Relaxed structures from a DFT study of Ga on As's site near the interface of Al2O3 on In0.5Ga0.5As(110)

They can include metastable forms and reference structures, such as a clean host or a free molecule. Learned potentials proposed many of the starting structures, and made any amorphous part.

A periodic cell (Al120As107Ga61H8In48O180, charge +1, net moment 1 μB), relaxed in HSE06:
524
Lattice="11.849 12.4576 0 -11.849 12.4576 0 0.4713 -0.3127 30.4117" pbc="T T T"
As 1.652 4.144 0.166
As 1.631 8.243 0.191
As -4.49 8.262 0.181
As 7.357 8.263 0.183
As 1.653 16.599 0.15
As 1.632 20.697 0.192
As -10.209 12.454 0.311
As 1.635 12.453 0.312
As -4.038 16.598 0.431
As 7.815 16.597 0.43
Ga 3.1 6.204 0.493
Ga 3.101 18.658 0.49
Ga -2.776 14.365 0.647
Ga 9.076 14.365 0.645
Ga -2.951 6.454 0.658
Ga -2.904 10.024 0.724
Ga 8.945 10.023 0.725
Ga -2.953 18.912 0.66
Ga -9.114 10.307 0.825
Ga 2.731 10.311 0.829
As -4.098 12.281 0.833
As 7.755 12.281 0.832
Ga -9.084 14.569 0.884
Ga 2.764 14.568 0.876
H -3.273 12.295 2.107
H 8.581 12.294 2.105
In 0.23 4.141 2.374
In 0.278 8.231 2.437
In 0.231 16.598 2.358
In 0.28 20.683 2.438
In -5.782 8.22 2.467
In 6.066 8.222 2.47
In -11.675 12.369 2.49
In 0.173 12.372 2.493
In -5.728 16.633 2.499
In 6.123 16.631 2.498
As -1.35 2.041 2.625
As -1.402 6.209 2.556
As 4.447 6.177 2.585
As -7.432 10.267 2.61
As -1.392 10.254 2.638
As 4.418 10.27 2.609
As -1.353 14.501 2.627
As -7.38 14.584 2.64
As 4.472 14.582 2.627
As 4.449 18.633 2.582
As -1.404 18.664 2.556
As -1.388 22.707 2.637
In -5.999 12.406 2.697
In 5.855 12.406 2.694
As 1.701 4.127 4.599
Ga -2.806 6.194 4.625
As 1.743 8.23 4.616
As 7.64 8.249 4.585
As -4.21 8.251 4.584
As -10.117 12.405 4.618
As 1.731 12.407 4.62
Ga -2.84 14.484 4.644
Ga 9.013 14.484 4.64
As -4.182 16.572 4.616
As 1.699 16.581 4.577
As 7.671 16.571 4.616
Ga -2.805 18.65 4.631
As 1.744 20.68 4.618
Ga 3.131 6.164 4.66
Ga -8.774 10.31 4.69
Ga -2.848 10.324 4.653
Ga 3.076 10.316 4.689
Ga 9.006 10.319 4.652
As -4.244 12.411 4.669
As 7.614 12.409 4.664
Ga -8.779 14.516 4.706
Ga 3.073 14.517 4.693
Ga 3.134 18.614 4.657
As -1.463 2.022 6.713
In 0.118 4.107 6.692
As -1.466 6.186 6.713
As 4.471 6.17 6.727
In -5.793 8.248 6.677
In 6.066 8.245 6.685
In 0.118 8.264 6.663
As -7.376 10.333 6.72
As -1.471 10.347 6.704
As 4.479 10.329 6.718
In -11.712 12.41 6.69
In 0.131 12.42 6.691
As -1.476 14.484 6.716
In -5.778 16.56 6.706
In 0.122 16.56 6.668
In 6.073 16.559 6.704
As -1.471 18.633 6.718
As 4.473 18.625 6.727
In 0.122 20.705 6.669
As -1.461 22.794 6.701
In -5.801 12.423 6.776
In 6.055 12.419 6.765
As -7.4 14.501 6.771
As 4.458 14.495 6.753
As 1.707 8.265 8.748
As 1.711 4.108 8.821
Ga -2.85 6.19 8.769
Ga 3.082 6.194 8.769
As -4.2 8.267 8.761
As 7.664 8.254 8.764
Ga -8.763 10.318 8.764
Ga -2.838 10.349 8.767
Ga 3.084 10.336 8.755
Ga 9.027 10.334 8.766
As -10.13 12.402 8.78
As -4.209 12.424 8.843
As 1.716 12.413 8.777
As 7.659 12.412 8.828
Ga -8.768 14.479 8.849
Ga -2.832 14.488 8.801
Ga 3.076 14.496 8.819
Ga 9.022 14.483 8.785
As -4.209 16.555 8.804
As 1.698 16.561 8.773
As 7.658 16.556 8.799
Ga -2.831 18.629 8.8
Ga 3.077 18.629 8.768
As 1.71 20.708 8.754
As 4.465 6.187 10.809
In -5.789 8.236 10.839
In 0.127 8.299 10.833
In 6.068 8.256 10.838
As -7.361 10.323 10.794
As 4.49 10.339 10.782
As -1.487 10.358 10.83
As 4.468 18.625 10.811
In 0.135 20.709 10.847
As -1.472 22.789 10.831
In 0.146 -0.062 10.869
As -1.472 2.011 10.886
In 0.032 4.143 10.861
As -1.499 6.233 10.867
In -5.818 12.431 10.922
In 0.133 12.426 10.863
In 6.044 12.435 10.89
As -1.476 14.493 10.88
As 4.442 14.491 10.903
In -5.815 16.544 10.881
In 0.135 16.551 10.881
In 6.053 16.55 10.873
As -1.461 18.628 10.878
As -7.444 14.489 10.954
Ga 1.99 4.052 12.79
Ga 3.059 6.306 12.837
Ga 8.927 10.349 12.833
Ga -2.928 10.353 12.842
Ga -2.879 6.179 12.928
As 7.622 8.23 12.94
As 1.749 8.368 12.881
Ga -8.664 10.244 12.869
Ga 3.179 10.394 12.852
As -10.083 12.262 12.932
As 1.751 12.409 12.934
Ga -2.865 14.484 12.947
Ga 8.957 14.484 12.924
As 1.762 16.548 12.948
Ga -2.848 18.621 12.942
Ga 3.125 18.604 12.871
As 1.761 20.671 12.898
As -4.248 8.238 12.955
As -4.26 12.44 13.018
As 7.584 12.436 13.001
Ga 3.12 14.477 13.017
As -4.242 16.564 12.978
As 7.602 16.567 12.999
Ga -8.777 14.332 13.128
As -1.402 1.951 14.94
As 4.391 6.179 14.929
In 0.135 8.367 14.934
As -1.577 10.296 14.858
As -7.258 10.376 14.891
As 4.591 10.398 14.871
In 11.896 12.266 14.884
In 0.006 12.352 14.883
As -1.392 14.51 14.949
In 0.099 20.75 14.92
As -1.58 22.718 14.851
As -1.421 6.229 14.963
In 6.025 8.227 15.028
In 0.196 16.556 15.035
As -1.422 18.615 14.986
As 4.388 18.607 14.991
In -5.843 8.2 15.053
In -5.853 16.54 15.068
In 6.02 16.539 15.126
In -0.025 4.07 15.249
As -7.331 14.407 15.178
As 4.462 14.465 15.161
In -5.569 12.412 15.333
In 6.233 12.461 15.289
Ga 2.661 6.471 16.66
Ga -8.832 10.27 16.74
Ga 3.037 10.317 16.736
Ga 2.608 18.898 16.701
Ga -2.898 10.268 16.939
Ga 8.936 10.255 16.92
As -10.205 12.359 16.928
As 1.626 12.366 16.923
As -3.964 16.325 16.943
Ga -2.834 6.037 17.023
Ga -8.987 14.458 17.014
Ga 2.808 14.487 17.034
As 7.952 16.287 16.971
Ga -2.835 18.496 17.003
As 1.403 8.48 17.141
As 1.358 20.924 17.134
As -4.267 8.081 17.175
As 7.573 8.078 17.172
Ga -2.314 14.284 17.238
As 1.565 4.254 17.279
As 1.48 16.702 17.328
As 7.835 12.444 17.405
Ga 9.646 14.216 17.357
As -4.006 12.441 17.461
H -7.895 10.357 18.017
H 3.998 10.422 17.994
H -4.743 16.439 18.234
O 3.592 6.62 18.329
O -1.509 9.958 18.302
H 7.174 16.443 18.261
O 3.578 19.091 18.338
O -1.518 22.46 18.293
O -1.096 15.237 18.441
O -0.983 2.842 18.47
O -1.895 17.985 18.841
O -1.879 5.545 18.873
O -8.445 13.908 18.905
O 3.393 13.902 18.907
O 10.486 12.968 19.015
O -1.379 12.897 19.073
O 4.977 16.517 19.147
Al -0.556 16.845 19.056
Al -0.507 4.461 19.151
Al -0.862 11.312 19.224
Al 10.976 11.356 19.215
O -6.855 16.51 19.151
Al -9.744 12.597 19.298
Al 2.096 12.583 19.296
Al 3.818 5.281 19.416
Al 3.789 17.739 19.416
Al 3.864 7.841 19.57
Al -4.817 8.438 19.632
Al 7.043 8.437 19.622
O -6.685 9.02 19.59
O 5.164 9.019 19.579
Al 3.856 20.305 19.579
Al -2.117 9.088 19.738
O -3.805 9.864 19.69
O 8.048 9.869 19.694
O 0.799 11.152 19.734
Al -2.108 21.564 19.726
O 0.785 23.649 19.738
O -3.101 7.651 19.886
O -3.08 20.115 19.866
Al -0.664 1.831 19.981
Al -0.699 14.247 19.956
Al -7.821 15.135 20.001
Al 4.012 15.135 20.002
O -5.588 11.558 20.078
O 6.265 11.568 20.064
O 2.777 4.086 20.219
O 3.199 11.258 20.249
O 2.774 16.536 20.238
O 1.114 1.363 20.284
Al -2.865 6.019 20.268
O 2.289 8.338 20.34
Al -6.999 10.606 20.345
Al 4.858 10.606 20.331
O -8.654 11.276 20.251
O 1.097 13.803 20.273
Al -2.847 18.481 20.25
O 2.292 20.832 20.344
O 0.69 5.667 20.391
O -5.91 14.746 20.43
O 5.927 14.75 20.426
Al -5.6 16.462 20.415
Al 6.225 16.467 20.413
O 0.727 18.176 20.433
O -4.512 5.373 20.544
O 4.534 6.502 20.521
Al 1.889 10.083 20.54
O -4.498 17.835 20.538
O 4.515 18.959 20.527
Al 1.876 22.568 20.537
O -0.571 8.51 20.673
O -0.916 16.053 20.715
O -0.564 21.006 20.668
O -0.928 3.595 20.761
O -1.781 10.706 20.776
O 10.067 10.751 20.763
Al -3.757 11.185 20.775
Al 8.087 11.191 20.777
Al -5.538 13.12 20.778
Al 6.305 13.127 20.775
Al 0.778 7.369 20.89
Al 0.789 19.859 20.91
O -3.81 12.966 21.127
O 8.039 12.975 21.113
O -5.162 7.939 21.402
O 6.702 7.941 21.393
Al 1.665 4.601 21.495
Al 1.655 17.076 21.496
Al 5.941 6.316 21.61
Al 5.922 18.774 21.616
O 10.664 13.635 21.686
O -1.186 13.652 21.7
O -8.302 14.609 21.682
O 3.536 14.593 21.683
Al 1.861 1.779 21.814
Al 1.842 14.241 21.798
O -2.033 5.918 21.882
O -6.404 16.958 21.921
O 5.429 16.959 21.924
O -2.017 18.381 21.866
Al -0.665 9.927 21.982
Al -0.674 22.404 21.977
O -6.882 10.179 22.115
O 4.977 10.176 22.101
O -6.626 12.861 22.083
O 5.224 12.857 22.082
O 1.19 9.937 22.155
Al -2.841 13.857 22.241
Al 9.008 13.853 22.237
Al -1.632 16.645 22.233
O 1.184 22.419 22.155
Al -1.656 4.188 22.266
O -4.1 10.472 22.404
O 7.751 10.479 22.403
O 1.137 3.197 22.524
O 1.126 15.658 22.52
Al -5.405 9.247 22.558
Al 6.452 9.248 22.551
O -3.106 15.591 22.608
O 8.734 15.582 22.619
O 2.626 5.433 22.708
O 0.566 7.04 22.695
O 2.612 17.891 22.73
O 0.566 19.548 22.721
Al -1.219 7.135 23.008
O -10.439 12.954 22.97
O 1.405 12.957 22.968
Al -7.032 14.42 23.006
Al 4.805 14.415 23.007
Al -1.221 19.603 23.005
Al -0.391 12.87 23.065
Al 11.463 12.871 23.062
O 5.191 6.587 23.173
O -1.416 8.862 23.192
Al -7.1 11.598 23.249
Al 4.746 11.591 23.241
O 5.183 19.042 23.183
O -1.435 21.332 23.18
Al 4.323 5.021 23.341
O -0.808 11.228 23.295
O 11.033 11.234 23.298
Al 4.307 17.48 23.347
O -0.721 4.372 23.732
Al 1.961 9.653 23.724
O -2.908 12.883 23.718
O 8.935 12.883 23.715
O -0.723 16.838 23.72
Al 1.955 22.119 23.722
O 2.88 8.167 23.826
O 2.883 20.638 23.836
Al 1.962 6.604 23.913
O -5.403 14.414 23.89
O 6.433 14.405 23.895
Al 1.955 19.076 23.922
Al -3.898 11.378 23.957
Al 7.945 11.381 23.962
O -7.578 15.866 24.048
O -8.659 10.9 24.141
O 3.207 10.876 24.137
Al -4.255 15.747 24.113
Al 7.578 15.735 24.122
O 4.267 15.866 24.051
O -5.724 8.723 24.188
O 6.128 8.723 24.179
O -5.597 11.681 24.19
O 6.244 11.672 24.188
O -7.766 13.187 24.166
O 4.075 13.177 24.164
Al 0.462 2.983 24.308
Al 0.458 15.448 24.3
O -0.677 1.553 24.366
Al 4.518 7.642 24.4
O -0.673 14.009 24.374
Al 4.515 20.1 24.411
Al -9.508 13.009 24.496
Al 2.332 13.028 24.493
O -1.728 6.695 24.625
Al -1.133 10.031 24.601
O -1.731 19.162 24.622
Al -1.139 22.489 24.599
O -4.925 17.199 24.654
O 6.923 17.194 24.659
O 3.588 6.015 24.903
O 0.693 9.677 24.915
O 3.584 18.481 24.916
O 0.686 22.138 24.914
O 2.057 2.228 24.96
O -2.983 10.268 24.955
O 8.861 10.268 24.956
O 2.055 14.698 24.964
Al -2.348 13.73 25.231
Al 9.497 13.727 25.23
Al -0.617 5.326 25.269
Al -5.852 13.114 25.277
Al 5.979 13.1 25.282
Al -0.621 17.789 25.262
O 0.902 6.388 25.386
O -3.034 15.365 25.351
O 8.809 15.36 25.354
O 0.897 18.852 25.393
Al -8.16 15.237 25.58
Al 3.687 15.247 25.587
O 0.24 3.831 25.863
Al -5.303 8.492 25.903
Al 6.546 8.495 25.896
O 0.234 16.295 25.857
Al -8.532 11.028 25.984
Al 3.32 11.031 25.973
O 2.046 12.255 26.04
O -4.134 12.916 25.956
O 7.708 12.906 25.954
O -4.329 6.998 26.071
O -7.035 8.162 26.129
O 4.812 8.165 26.117
O -9.803 12.255 26.051
O -4.331 19.458 26.068
Al -2.58 7.019 26.155
Al -2.582 19.481 26.153
O -6.921 11.461 26.303
O 4.929 11.475 26.303
O -6.838 14.253 26.339
O 5.003 14.254 26.341
Al -5.004 17.757 26.284
Al 6.843 17.755 26.287
O -1.078 10.31 26.374
O -1.083 22.77 26.372
Al 3.773 5.605 26.637
Al 3.772 18.068 26.647
O 2.987 3.981 26.737
O 2.984 16.444 26.743
O -1.655 5.638 26.76
O 2.519 9.711 26.819
Al 0.652 9.943 26.77
Al -2.868 10.089 26.781
Al 8.977 10.091 26.781
O -1.661 18.097 26.756
O 2.514 22.164 26.823
Al 0.647 22.401 26.77
O -4.716 9.807 26.916
O 7.129 9.809 26.912
O -1.77 13.864 26.88
O 10.081 13.862 26.876
O 5.364 5.431 27.065
Al 1.176 6.812 27.136
O 5.364 17.884 27.07
Al 1.173 19.272 27.14
Al -2.874 15.497 27.154
Al 8.976 15.496 27.156
Al 1.319 3.662 27.258
O -2.401 8.36 27.277
Al 1.312 16.123 27.253
O -2.406 20.821 27.277
O 2.893 6.959 27.424
O 2.89 19.419 27.435
Al 3.732 8.562 27.506
O -4.13 16.751 27.481
O 7.722 16.751 27.484
Al 3.73 21.02 27.515
O 0.299 8.27 27.579
O 0.294 20.73 27.581
Al -6.093 10.725 27.682
Al 5.754 10.727 27.68
Al -3.93 12.789 27.72
Al 7.914 12.787 27.719
O 0.942 1.97 27.826
Al -10.093 12.769 27.836
Al 1.754 12.772 27.825
O 0.938 14.429 27.819
O 0.739 5.265 27.946
O 0.733 17.725 27.946
O -2.778 11.457 27.972
O 0.496 11.453 27.958
O 9.067 11.458 27.973
O 0.493 23.909 27.962
Al -6.89 13.655 28.083
Al 4.955 13.656 28.084
Al -0.768 1.846 28.236
O -8.454 12.993 28.244
O 3.389 12.995 28.244
Al -0.77 14.306 28.238
O -1.451 3.496 28.308
Al -0.996 5.199 28.346
O -5.566 12.323 28.291
O 6.279 12.324 28.294
O -3.813 14.436 28.271
O 8.036 14.434 28.269
O -1.453 15.956 28.308
Al -1.002 17.659 28.342
O -7.113 9.577 28.471
O 4.737 9.575 28.463
Al -1.188 8.245 28.613
Al -1.193 20.704 28.613
Al -1.131 11.473 28.776
Al 10.714 11.473 28.778
Al -4.903 15.763 28.854
Al 6.946 15.761 28.854
O -6.421 15.013 29.027
O 5.428 15.012 29.028
O -1.341 6.597 29.343
O -1.347 19.055 29.341
O -1.272 9.805 29.48
O -1.158 13.158 29.496
O 10.691 13.158 29.496
O -1.276 22.262 29.482
H 4.645 5.897 29.754
H 4.648 18.354 29.753
